Relaxed structures from a DFT study of these cases:
- an O vacancy with added H near the interface of Al2O3 on Ga-terminated GaAs(001)
- an O vacancy near the interface of Al2O3 on Ga-terminated GaAs(001)

They can include metastable forms and reference structures, such as a clean host or a free molecule. Learned potentials proposed many of the starting structures, and made any amorphous part.

A periodic cell (Al56As48Ga56H3O95, charge -1), relaxed in r2SCAN:
258
Lattice="11.3358 0 0 0 11.3358 0 -0.0466 0.1965 31.2178" pbc="T T T"
Ga 8.098 2.865 0.07
O 1.992 4.241 0.153
Ga 5.704 5.341 0.164
Ga 8.613 8.649 0.208
Ga 2.562 8.798 0.253
Ga 0.098 11.247 0.315
Ga 5.285 0.462 0.481
Ga 2.904 2.93 0.96
As 9.752 4.265 1.416
As 6.941 7.204 1.386
As 1.244 7.122 1.471
As 9.87 10.049 1.743
As 4.093 10.064 1.696
As 6.979 1.557 1.784
As 1.322 1.384 1.866
As 4.406 4.43 1.988
Ga 8.382 5.746 2.876
Ga 11.201 2.973 3
Ga 2.703 5.853 3.019
Ga 11.288 8.528 3.038
Ga 5.594 8.596 2.963
Ga 8.437 0.101 3.133
Ga 2.765 0.044 3.256
Ga 5.724 2.948 3.343
As 1.333 4.358 4.437
As 9.814 7.123 4.409
As 9.841 1.564 4.505
As 4.165 7.234 4.457
As 6.996 9.982 4.473
As 4.197 1.507 4.603
As 7.132 4.438 4.58
As 1.319 9.94 4.556
Ga 11.261 0.101 5.9
Ga 2.741 2.957 5.927
Ga 5.59 5.812 5.893
Ga 11.257 5.762 5.875
Ga 8.439 8.561 5.871
Ga 5.624 0.071 5.96
Ga 8.486 2.964 5.975
Ga 2.785 8.595 5.955
As 1.345 1.506 7.342
As 7.044 1.525 7.347
As 4.194 4.374 7.318
As 1.347 7.17 7.331
As 7.016 7.19 7.342
As 9.853 10.001 7.302
As 9.896 4.363 7.374
As 4.196 10.009 7.374
Ga 8.469 0.092 8.738
Ga 5.606 2.946 8.75
Ga 2.788 5.781 8.748
Ga 2.776 0.098 8.774
Ga 11.284 2.922 8.778
Ga 8.44 5.765 8.763
Ga 5.621 8.605 8.784
Ga 11.284 8.613 8.752
As 1.386 4.348 10.143
As 4.209 1.516 10.171
As 9.87 1.488 10.193
As 7.029 4.344 10.197
As 4.189 7.201 10.195
As 9.857 7.196 10.164
As 1.37 10.012 10.211
As 7.063 10.031 10.162
Ga 11.316 5.781 11.537
Ga 5.657 0.102 11.579
Ga 11.304 0.107 11.644
Ga 2.774 2.933 11.565
Ga 8.425 2.877 11.615
Ga 5.623 5.799 11.608
Ga 8.455 8.616 11.601
Ga 2.793 8.606 11.67
As 9.923 4.322 12.908
As 1.403 1.548 13.041
As 4.17 4.356 12.953
As 1.351 7.138 13.041
As 7.009 7.261 13.032
As 9.896 9.986 13.043
As 4.282 10.052 13.028
As 7.013 1.471 13.09
Ga 8.515 5.766 14.231
Ga 2.918 0.183 14.429
Ga 5.515 2.958 14.408
Ga 11.307 2.999 14.437
Ga 2.805 5.721 14.451
Ga 0.001 8.603 14.493
Ga 8.453 11.324 14.491
Ga 5.574 8.624 14.589
As 7.027 4.452 15.572
As 9.901 1.498 15.784
As 9.867 7.049 15.805
As 1.627 9.98 15.762
As 4.036 7.215 15.893
As 4.15 1.657 15.999
As 1.393 4.326 15.962
As 7.108 9.967 16.086
Ga 0.268 0.207 16.949
Ga 8.249 2.889 16.883
Ga 5.649 5.835 17.039
Ga 5.836 0.404 17.253
Ga 0.198 5.992 17.325
Ga 8.238 8.019 17.331
Ga 2.412 2.745 17.637
Ga 2.696 8.617 17.713
O 7.027 1.783 17.887
O 6.693 7.169 17.95
O 0.964 7.686 17.885
H 5.043 4.763 18.001
O 1.325 1.251 18.172
O 8.748 3.68 18.439
O 11.22 10.405 18.376
O 4.364 8.429 18.656
O 4.827 11.248 18.722
O 9.486 7.986 18.815
Al 11.156 8.707 18.786
O 11.275 5.117 18.928
O 2.855 3.897 19.048
O 2.367 10.001 19.219
Al 7.568 2.44 19.51
Al 1.145 11.309 19.547
Al 5.829 7.629 19.557
Al 10.043 3.896 19.681
Al 4.055 9.752 19.848
O 6.405 3.785 20.069
Al 4.42 4.045 20.136
Al 1.395 4.769 20.146
Al 5.249 0.787 20.157
O 4.959 6.053 20.21
O 6.965 0.744 20.33
O 9.135 2.341 20.35
O 0.366 3.179 20.318
O 1.931 6.581 20.321
O 7.356 6.954 20.399
Al 8.916 7.697 20.531
O 0.089 8.644 20.542
O 6.098 9.314 20.496
O 4.386 2.236 20.721
O 10.909 11.329 20.682
O 9.033 4.962 20.808
Al 7.203 5.244 20.802
O 1.888 0.901 20.991
O 8.814 9.396 21
Al 3.515 6.648 21.12
O 3.888 8.41 21.186
Al 7.395 10.475 21.22
O 4.311 11.024 21.222
Al 9.751 1.123 21.353
O 3.175 4.673 21.355
Al 0.588 7.085 21.41
Al 10.477 9.835 21.517
Al 0.931 2.233 21.655
O 0.33 5.275 21.664
Al 3.403 1.2 21.852
O 9.98 7.152 21.911
O 8.605 0.199 22.246
Al 9.988 5.287 22.348
Al 5.069 9.196 22.318
O 6.733 5.2 22.514
O 10.815 1.833 22.586
O 2.181 2.757 22.827
O 6.608 10.247 22.928
O 3.564 6.553 23.015
O 1.046 7.682 23.022
O 6.645 2.061 23.147
Al 3.043 4.511 23.134
O 6.024 7.833 23.149
O 9.042 3.838 23.186
O 10.867 9.817 23.215
Al 7.25 3.734 23.384
O 3.986 0.879 23.489
Al 5.422 6.147 23.52
O 3.749 9.412 23.616
Al 7.629 0.364 23.751
O 4.669 4.394 23.783
Al 10.587 7.718 23.768
Al 9.863 2.471 23.926
Al 2.617 7.939 23.854
O 10.483 5.904 23.999
O 8.863 8.293 24.177
Al 7.147 8.872 24.184
O 1.49 0.705 24.318
Al 5.332 1.716 24.272
Al 0.388 10.674 24.478
Al 3.079 10.903 24.46
Al 1.51 2.607 24.625
O 2.008 4.442 24.599
O 8.786 1.407 24.712
O 11.115 3.154 24.918
O 6.928 4.018 25.047
O 1.775 9.648 24.974
O 8.152 10.436 25.134
O 6.312 0.522 25.163
O 5.471 6.209 25.295
Al 10.723 4.873 25.366
O 2.268 7.146 25.52
O 10.997 8.183 25.525
O 4.669 2.647 25.581
Al 9.467 9.303 25.592
Al 5.168 4.421 25.683
H 7.634 7.035 25.71
O 6.073 8.919 25.697
O 10.665 10.709 25.886
O 3.919 11.363 25.977
Al 2.141 5.426 26.1
Al 1.286 8.459 26.223
Al 7.901 0.718 26.285
O 9.227 5.1 26.342
O 2 2.288 26.391
Al 5.584 10.501 26.355
Al 3.682 1.7 26.608
Al 7.729 4.043 26.594
Al 6.01 7.302 26.574
O 3.673 4.809 26.716
O 0.47 5.178 26.73
O 7.994 2.372 26.949
Al 8.626 6.939 26.995
O 8.905 8.756 27.186
O 6.163 4.433 27.371
O 4.507 7.256 27.585
Al 10.606 10.985 27.612
O 6.681 11.352 27.605
O 2.047 9.059 27.733
Al 0.873 2.234 27.786
O 9.104 0.46 27.9
O 4.772 9.834 27.86
O 10.657 3.014 27.976
O 7.154 6.714 27.996
O 0.739 0.497 28.086
Al 10.322 5.006 28.121
O 4.344 1.655 28.228
Al 4.04 5.675 28.243
O 9.936 6.771 28.168
Al 9.001 2.444 28.391
Al 3.674 8.57 28.368
O 8.551 4.277 28.552
O 11.034 9.616 28.6
O 2.407 5.721 28.751
Al 4.849 11.299 28.77
Al 6.864 5.116 28.887
Al 9.694 8.467 28.866
Al 1.453 10.325 28.972
O 1.88 2.848 29.119
Al 7.696 11.338 29.195
O 3.041 11.277 29.361
Al 3.147 1.705 29.549
O 5.173 5.519 29.589
Al 1.579 4.591 29.725
O 11.21 5.084 29.708
O 8.413 9.745 29.76
O 8.258 1.769 29.877
O 3.452 8.453 30.055
O 6.018 11.4 30.092
H 10.751 0.946 30.395
O 9.804 7.696 30.58
O 7.086 4.52 30.658
O 1.173 10.143 30.756
O 3.972 1.985 31.059
Ga 10.785 6.183 31.189

A periodic cell (Al56As48Ga56H3O95, charge -1), relaxed in r2SCAN:
258
Lattice="11.3358 0 0 0 11.3358 0 -0.0466 0.1965 31.2178" pbc="T T T"
Ga 8.688 8.722 0.147
O 1.777 4.134 0.247
Ga 2.648 8.819 0.239
Ga 8.179 2.776 0.257
Ga 5.809 5.559 0.31
Ga 0.179 11.244 0.316
Ga 5.295 0.521 0.526
Ga 2.889 2.952 1.003
As 9.838 4.319 1.383
As 1.291 7.173 1.477
As 7.086 7.302 1.494
As 4.127 10.094 1.728
As 9.916 10.076 1.739
As 1.36 1.363 1.911
As 6.997 1.502 1.899
As 4.399 4.49 1.964
Ga 8.48 5.768 2.91
Ga 11.235 2.988 2.987
Ga 2.711 5.867 3.044
Ga 5.632 8.636 3.009
Ga 11.319 8.555 3.046
Ga 8.474 0.064 3.199
Ga 2.798 0.044 3.305
Ga 5.721 3.005 3.338
As 9.869 7.147 4.446
As 9.866 1.584 4.512
As 1.343 4.368 4.454
As 4.179 7.254 4.469
As 7.02 9.983 4.54
As 4.221 1.539 4.618
As 7.157 4.465 4.576
As 1.336 9.948 4.586
Ga 11.27 0.117 5.916
Ga 2.748 2.967 5.942
Ga 5.603 5.826 5.897
Ga 11.28 5.767 5.904
Ga 8.459 8.552 5.911
Ga 5.637 0.099 5.985
Ga 8.487 2.972 5.975
Ga 2.795 8.598 5.978
As 4.2 4.387 7.324
As 9.861 10.015 7.321
As 1.348 1.517 7.356
As 7.051 1.544 7.366
As 9.892 4.37 7.382
As 1.358 7.175 7.356
As 7.018 7.19 7.364
As 4.199 10.025 7.383
Ga 2.768 0.099 8.785
Ga 8.463 0.097 8.752
Ga 11.271 2.925 8.785
Ga 5.597 2.954 8.761
Ga 2.789 5.779 8.763
Ga 8.432 5.759 8.777
Ga 5.613 8.611 8.792
Ga 11.28 8.616 8.766
As 1.37 4.35 10.147
As 4.194 1.518 10.176
As 9.856 1.494 10.203
As 7.013 4.347 10.208
As 4.178 7.206 10.202
As 9.84 7.201 10.17
As 1.357 10.017 10.222
As 7.047 10.037 10.169
Ga 11.29 5.777 11.537
Ga 5.629 0.098 11.587
Ga 2.745 2.923 11.564
Ga 8.399 2.874 11.622
Ga 5.601 5.799 11.613
Ga 8.429 8.615 11.604
Ga 11.278 0.103 11.65
Ga 2.768 8.599 11.675
As 9.887 4.326 12.909
As 4.139 4.35 12.94
As 1.365 1.547 13.043
As 1.315 7.133 13.039
As 6.979 7.262 13.036
As 4.248 10.043 13.032
As 9.861 9.986 13.046
As 6.984 1.467 13.091
Ga 8.477 5.766 14.236
Ga 2.867 0.165 14.42
Ga 5.476 2.951 14.394
Ga 11.259 2.995 14.436
Ga 2.757 5.695 14.433
Ga 11.284 8.586 14.49
Ga 8.414 11.322 14.496
Ga 5.534 8.612 14.593
As 6.979 4.447 15.563
As 9.85 1.5 15.793
As 9.816 7.045 15.819
As 1.551 9.976 15.752
As 3.984 7.184 15.87
As 4.1 1.644 15.966
As 1.335 4.322 15.951
As 7.071 9.957 16.085
Ga 8.194 2.898 16.891
Ga 0.192 0.186 16.968
Ga 5.607 5.827 17.032
Ga 5.785 0.397 17.214
Ga 0.134 5.981 17.337
Ga 8.205 8.026 17.358
Ga 2.353 2.705 17.585
Ga 2.606 8.578 17.638
O 6.961 1.778 17.872
O 6.646 7.173 17.93
O 0.869 7.692 17.891
H 5.03 4.749 18.01
O 1.253 1.236 18.167
O 11.111 10.419 18.418
O 8.667 3.701 18.453
O 4.282 8.415 18.57
O 4.743 11.244 18.671
Al 11.099 8.717 18.848
O 11.214 5.07 18.921
O 9.42 8.015 18.865
O 2.826 3.868 18.951
O 2.257 9.998 19.149
Al 7.51 2.403 19.5
Al 5.802 7.615 19.533
Al 1.061 11.295 19.56
Al 10.009 3.822 19.668
Al 3.948 9.761 19.709
Al 5.177 0.769 20.111
O 6.362 3.77 20.076
Al 4.363 4.028 20.063
Al 1.356 4.733 20.127
O 9.123 2.219 20.239
O 4.866 6.089 20.172
O 6.888 0.729 20.311
O 0.323 3.131 20.297
O 1.797 6.584 20.268
O 7.347 6.866 20.365
O 6.046 9.3 20.388
Al 8.877 7.666 20.589
O -0.01 8.615 20.618
O 4.327 2.216 20.68
Al 7.261 5.162 20.81
O 10.868 11.249 20.79
O 9.04 4.784 20.899
O 1.826 0.882 20.984
Al 3.4 6.718 20.972
O 3.714 8.475 21.063
O 3.046 4.624 21.211
O 8.726 9.33 21.162
Al 7.304 10.46 21.214
O 4.225 10.998 21.159
Al 9.699 1.084 21.355
Al 0.491 7.036 21.442
Al 0.858 2.203 21.654
O 0.352 5.205 21.682
Al 10.408 9.774 21.671
Al 3.344 1.207 21.832
O 9.93 7.016 21.934
Al 4.867 9.346 22.147
O 8.528 0.207 22.241
Al 10.023 5.211 22.416
O 6.763 5.236 22.517
O 10.718 1.867 22.591
O 2.151 2.726 22.782
O 3.477 6.51 22.83
O 6.365 10.348 22.822
O 5.778 7.915 22.87
Al 2.947 4.484 22.977
O 1.06 7.653 23.052
O 6.685 2.149 23.251
Al 5.342 6.196 23.251
O 4.004 0.862 23.448
O 9.019 3.858 23.391
O 10.817 9.756 23.382
Al 7.222 3.824 23.514
O 4.613 4.346 23.524
O 3.597 9.449 23.518
Al 7.663 0.23 23.794
Al 2.69 7.877 23.759
Al 9.825 2.417 24.019
O 10.795 5.702 24.036
Al 10.903 7.487 24.125
Al 6.764 8.876 24.081
O 1.491 0.715 24.276
Al 5.361 1.637 24.256
O 8.144 9.979 24.527
Al 3.097 10.941 24.48
Al 1.553 2.559 24.614
O 2.076 4.409 24.557
Al 0.424 10.66 24.573
O 8.772 1.301 24.841
H 7.122 7.477 24.792
O 9.259 7.634 24.818
O 11.16 3.013 24.983
O 5.14 6.267 25.008
O 6.434 0.513 25.216
O 6.769 4.242 25.154
O 1.865 9.832 25.206
Al 4.947 4.469 25.325
Al 10.872 4.72 25.449
O 4.679 2.67 25.486
O 2.432 7.188 25.459
Al 9.491 9.316 25.467
O 5.728 9.11 25.577
O -0.023 8.243 25.719
O 10.543 10.779 25.833
Al 2.273 5.456 26.006
O 3.985 11.48 25.974
Al 5.926 7.367 26.139
Al 1.571 8.511 26.321
Al 7.807 1.156 26.431
O 2.04 2.329 26.391
O 9.4 5.069 26.374
Al 5.576 10.617 26.431
Al 8.963 7.042 26.523
Al 3.723 1.805 26.628
Al 7.569 4.563 26.701
O 3.773 4.84 26.665
O 0.662 5.194 26.744
O 7.331 6.452 26.848
O 7.963 2.794 27.031
O 8.878 8.886 27.094
O 4.722 7.255 27.533
O 6.699 0.21 27.629
Al 10.55 11.075 27.558
O 9.099 0.698 27.837
Al 0.885 2.303 27.783
O 6.088 4.484 27.866
O 2.213 9.005 27.892
O 4.859 9.905 27.947
O 0.724 0.552 28.02
O 10.7 3.157 28.014
O 9.948 6.887 28.017
Al 10.415 5.153 28.127
Al 4.588 5.569 28.223
O 4.361 1.72 28.252
Al 9.037 2.658 28.443
Al 3.897 8.515 28.46
O 11.039 9.701 28.532
Al 9.687 8.536 28.737
O 8.694 4.493 28.841
Al 1.459 10.365 28.938
Al 4.821 11.367 28.853
O 1.878 2.881 29.128
O 3.136 5.417 29.148
Al 7.711 11.477 29.224
Al 7.011 4.896 29.312
O 3.027 11.351 29.374
Al 3.153 1.78 29.568
O 0.158 5.378 29.582
O 5.776 6.114 29.728
O 8.437 9.862 29.718
Al 1.781 4.626 29.784
O 8.308 1.86 29.903
O 6.037 11.5 30.127
O 3.688 8.461 30.157
H 10.836 0.944 30.391
O 9.81 7.741 30.472
O 1.215 10.112 30.724
O 6.909 4.255 30.952
O 3.975 2.026 31.087
Ga 10.892 6.282 31.128

A periodic cell (Al56As48Ga56H3O95, charge -1), relaxed in r2SCAN:
258
Lattice="11.3358 0 0 0 11.3358 0 -0.0466 0.1965 31.2178" pbc="T T T"
Ga 8.156 2.744 0.249
Ga 8.668 8.691 0.16
Ga 2.579 8.81 0.235
O 1.699 4.059 0.276
Ga 5.798 5.496 0.297
Ga 0.135 11.244 0.319
Ga 5.271 0.462 0.499
Ga 2.858 2.894 0.996
As 9.814 4.285 1.379
As 1.26 7.142 1.473
As 7.065 7.255 1.481
As 4.107 10.044 1.711
As 9.898 10.048 1.744
As 1.338 1.318 1.927
As 6.97 1.459 1.877
As 4.374 4.442 1.942
Ga 8.463 5.733 2.912
Ga 11.222 2.96 2.987
Ga 2.7 5.838 3.033
Ga 5.616 8.594 3.003
Ga 11.301 8.524 3.053
Ga 8.454 0.039 3.196
Ga 5.703 2.966 3.324
Ga 2.791 11.335 3.303
As 1.335 4.341 4.447
As 9.855 7.115 4.446
As 9.853 1.555 4.509
As 4.17 7.217 4.465
As 7.006 9.95 4.531
As 4.211 1.502 4.612
As 7.141 4.427 4.568
As 1.329 9.912 4.589
Ga 11.268 0.092 5.915
Ga 2.745 2.94 5.939
Ga 11.278 5.741 5.905
Ga 5.601 5.796 5.897
Ga 8.452 8.528 5.912
Ga 5.634 0.07 5.984
Ga 8.482 2.946 5.975
Ga 2.794 8.567 5.981
As 4.201 4.359 7.322
As 9.861 9.989 7.318
As 1.349 1.493 7.354
As 7.053 1.516 7.365
As 9.893 4.343 7.379
As 1.359 7.147 7.357
As 7.017 7.163 7.363
As 4.2 9.998 7.383
Ga 2.776 0.08 8.787
Ga 8.473 0.077 8.754
Ga 5.607 2.933 8.762
Ga 11.279 2.905 8.789
Ga 8.441 5.738 8.78
Ga 2.798 5.758 8.768
Ga 5.621 8.59 8.796
Ga 11.289 8.597 8.767
As 4.207 1.5 10.176
As 9.868 1.474 10.206
As 1.382 4.33 10.15
As 7.026 4.325 10.211
As 4.189 7.186 10.207
As 9.853 7.18 10.169
As 1.369 9.997 10.223
As 7.06 10.016 10.17
Ga 11.31 5.766 11.543
Ga 5.65 0.086 11.588
Ga 2.769 2.912 11.57
Ga 8.419 2.859 11.632
Ga 5.621 5.784 11.62
Ga 8.45 8.598 11.607
Ga 11.298 0.089 11.657
Ga 2.786 8.587 11.684
As 9.914 4.314 12.914
As 1.396 1.531 13.044
As 4.162 4.339 12.95
As 1.337 7.121 13.049
As 7.002 7.249 13.038
As 4.273 10.035 13.033
As 9.886 9.966 13.049
As 7.005 1.45 13.099
Ga 8.504 5.757 14.241
Ga 2.907 0.164 14.433
Ga 5.503 2.943 14.408
Ga 11.301 2.988 14.435
Ga 2.796 5.699 14.45
Ga -0.02 8.582 14.508
Ga 8.44 11.299 14.502
Ga 5.561 8.606 14.595
As 7.014 4.439 15.57
As 9.893 1.483 15.772
As 9.845 7.035 15.831
As 1.595 9.974 15.767
As 4.009 7.207 15.882
As 4.13 1.643 15.989
As 1.379 4.311 15.959
As 7.096 9.94 16.098
Ga 8.251 2.878 16.869
Ga 0.238 0.196 16.969
Ga 5.617 5.817 17.022
Ga 5.827 0.398 17.232
Ga 0.182 5.971 17.335
Ga 8.218 7.992 17.376
Ga 2.381 2.717 17.635
Ga 2.635 8.622 17.707
O 7.032 1.758 17.853
H 4.99 4.736 17.948
O 0.906 7.687 17.886
O 6.661 7.142 17.954
O 1.282 1.235 18.196
O 8.749 3.648 18.433
O 11.163 10.4 18.395
O 4.315 8.424 18.619
O 4.788 11.271 18.696
Al 11.104 8.698 18.814
O 11.256 5.069 18.916
O 9.436 7.965 18.892
O 2.841 3.869 19.01
O 2.34 10.008 19.194
Al 7.551 2.441 19.478
Al 5.774 7.613 19.533
Al 1.092 11.274 19.573
Al 10.013 3.902 19.715
Al 4.044 9.771 19.792
O 6.367 3.782 19.971
Al 5.201 0.82 20.129
Al 4.364 4.058 20.102
O 4.841 6.043 20.149
Al 1.313 4.777 20.196
O 6.915 0.767 20.302
O 1.842 6.6 20.299
O 9.101 2.349 20.372
O 0.323 3.167 20.376
O 7.262 6.928 20.432
O 6.044 9.324 20.415
O 0.105 8.695 20.549
Al 8.832 7.66 20.614
O 4.343 2.251 20.74
O 10.857 11.284 20.747
O 8.995 4.993 20.784
Al 7.181 5.194 20.792
O 1.842 0.869 21.019
Al 3.43 6.686 21.041
O 8.721 9.377 21.067
O 3.841 8.434 21.15
Al 7.321 10.506 21.193
O 4.272 11.033 21.189
O 3.03 4.654 21.298
Al 9.713 1.125 21.371
Al 0.525 7.106 21.42
O 0.189 5.329 21.647
Al 10.408 9.766 21.572
Al 0.872 2.188 21.685
Al 3.374 1.185 21.845
O 10.028 7.333 21.994
O 8.532 0.24 22.23
Al 5.025 9.24 22.258
O 6.435 4.995 22.389
Al 9.76 5.375 22.474
O 10.784 1.754 22.659
O 2.127 2.732 22.842
O 6.461 10.294 22.835
O 3.536 6.549 22.915
H 8.366 6.001 23.032
O 1.077 7.709 23.025
O 6.023 7.828 23.047
Al 2.899 4.47 23.056
O 6.662 2.087 23.272
O 9.011 3.71 23.254
Al 5.341 6.134 23.335
O 10.754 9.719 23.323
O 3.974 0.859 23.49
Al 7.241 3.797 23.454
O 3.729 9.402 23.613
O 4.489 4.328 23.731
Al 7.629 0.339 23.758
Al 10.68 7.644 23.828
Al 2.656 7.915 23.801
Al 9.836 2.394 24.016
O 10.679 5.861 24.046
Al 7.148 8.82 24.085
O 1.497 0.686 24.313
Al 5.328 1.64 24.292
Al 0.377 10.674 24.477
Al 3.078 10.89 24.476
Al 1.507 2.552 24.631
O 1.923 4.448 24.578
O 8.222 10.184 24.571
O 8.789 7.84 24.712
O 8.744 1.353 24.869
O 11.13 3.046 24.995
O 1.763 9.694 25.033
O 6.81 4.21 25.112
O 5.283 6.258 25.097
O 6.395 0.48 25.221
Al 4.993 4.431 25.449
Al 10.897 4.796 25.372
O 2.329 7.181 25.485
Al 9.469 9.401 25.511
O 4.726 2.621 25.599
O 11.025 8.192 25.589
O 6.107 8.936 25.625
O 10.604 10.791 25.834
Al 2.224 5.459 26.021
O 3.968 11.369 25.974
Al 1.338 8.465 26.238
O 9.404 5.112 26.322
Al 5.853 7.316 26.341
Al 7.771 1.148 26.42
O 2.032 2.3 26.392
Al 5.641 10.505 26.369
Al 8.981 7.095 26.479
Al 3.7 1.707 26.628
Al 7.614 4.569 26.653
O 3.719 4.851 26.678
O 0.615 5.224 26.766
O 7.354 6.499 26.805
O 7.918 2.784 27.041
O 8.878 8.923 27.114
O 4.606 7.219 27.59
Al 10.532 11.082 27.562
O 6.663 11.492 27.629
O 9.063 0.675 27.821
Al 0.865 2.29 27.782
O 6.053 4.533 27.766
O 2.092 9.006 27.771
O 4.843 9.819 27.867
O 0.7 0.546 28.034
O 10.68 3.147 28.006
O 9.952 6.91 27.988
Al 10.422 5.167 28.076
O 4.351 1.673 28.246
Al 4.508 5.524 28.264
Al 9.014 2.659 28.428
Al 3.752 8.528 28.4
O 11.01 9.696 28.526
O 8.652 4.507 28.767
Al 9.66 8.537 28.756
Al 4.855 11.31 28.769
Al 1.425 10.346 28.919
O 1.857 2.816 29.143
O 3.092 5.326 29.208
Al 7.702 11.452 29.218
Al 6.97 4.861 29.257
O 3.032 11.27 29.302
Al 3.136 1.697 29.551
O 0.12 5.345 29.578
O 5.723 6.052 29.71
O 8.425 9.838 29.726
Al 1.72 4.551 29.816
O 8.29 1.846 29.883
O 3.522 8.447 30.083
O 6.018 11.444 30.1
H 10.776 0.955 30.412
O 9.786 7.715 30.469
O 1.179 10.133 30.711
O 6.89 4.209 30.896
O 3.934 1.954 31.079
Ga 10.859 6.249 31.126
